Simulation summary

| crystal | space group | case | functional | remark | result |
|---|---|---|---|---|---|
| AlPO4 | P21 | - | r2SCAN meta-GGA | without LO-TO splitting | highest phonon wavenumber at q = 0 (without LO–TO splitting) 1265 cm⁻¹ |
| LaScGa2 | P4/mmm | +0.5% [001] uniaxial strain | mBEEF | - | calculated band gap 0.0 eV |